First-principles data

Re3Se4Te2 [P-3m1]
functional: HSE06
remark: doubtful: it includes the strain energy of another functional's geometry
formation energy: 0.07 eV per atom

Ni4AgSb [C2/m]
functional: r2SCAN
crystal density: 9.880 g/cm3
mean NN distance: 2.569 Å
unit-cell edge length a: 4.460 Å
b-axis length: 8.063 Å
length of lattice vector c: 4.435 Å
lattice parameter β (conventional cell): 101.9 deg

intermetallic InLaCuGa₂ [I4̄m2, no. 119]
functional: MACE-MPA-0 (machine-learned potential)
Hill-averaged shear modulus GH: 38.92 GPa
Young's modulus (Voigt–Reuss–Hill average): 99.19 GPa
C11: 123.0 GPa
C12: 39.43 GPa
C13: 55.81 GPa
C33: 111.2 GPa

BeCd3Te3S [Cm]
functional: r2SCAN+D3(BJ)-ATM
hole effective mass (harmonic mean over directions): 0.279 m₀

CsRbCaClI₃ [Imm2, no. 44]
functional: HSE06
remark: doubtful: it includes the strain energy of another functional's geometry
enthalpy of mixing ΔH_mix from the Immm end members Cs₂CaClI₃ and Rb₂CaClI₃: 0.616 meV per atom

TaCuGe [P63/mmc]
functional: HISS
mean atomic volume: 14.5 Å³/atom

BaZnOS [P63mc]
functional: PBEsol
softest optical mode frequency at q = 0 (negative if unstable): 50.07 cm-1
lattice thermal conductivity at room temperature, averaged over x, y and z: 3.481 W/(m·K)
lattice thermal conductivity κ⊥ (normal to c) at room temperature: 3.736 W/(m·K)
κL along the c axis at room temperature: 2.973 W/(m·K)
directionally averaged lattice thermal conductivity at room temperature without isotope scattering: 3.514 W/(m·K)

NaCd₂InS₄ (sodium cadmium indium sulfide) [I4̄2m, no. 121]
functional: r2SCAN
formation energy: -0.95 eV per atom

Pd₃PtS₄ (palladium platinum sulfide) [Fmmm, no. 69]
functional: mBJ
calculated E_gap: 0.19 eV

Ga5PAs3Sb [Imm2]
functional: PBEsol
formation energy: -0.27 eV per atom

Hf₂BiN (hafnium bismuth nitride) [P6₃/mmc, no. 194]
functional: LDA
density of states within about 0.2 eV of the Fermi energy: 0.426 states/eV per atom

SrS2 [I4/mcm]
functional: PBEsol
mean atomic volume: 23.0 Å³/atom

MgHg2ZnTe2S2 [Fmm2]
functional: PBEsol
Hill-averaged shear modulus GH: 15.89 GPa
Young's modulus (Voigt–Reuss–Hill average): 43.09 GPa
Γ-point frequency of the computational cell's topmost phonon branch: 305.9 cm-1
enthalpy of mixing ΔH_mix from the I4̄2m end members MgHg₂ZnS₄ and MgHg₂ZnTe₄: 40.30 meV per atom
Poisson's ratio from the Hill-averaged bulk and shear moduli: 0.356
longitudinal wave velocity of the polycrystalline aggregate: 3.401 km/s

Mg₄InGaSb₂N₈ [Pm, no. 6]
functional: r2SCAN
mean atomic volume: 13.4 Å³/atom

Y₂BiO₂ (yttrium bismuth oxide) [I4/mmm, no. 139], +4.5% uniaxial strain along [100], other dimensions held
functional: HSE06
remark: doubtful
strain energy per atom: 16.36 meV per atom

Mg₂CdZnSe₃S [Cm, no. 8]
functional: vdW-DF-C09
calculated E_gap: 1.81 eV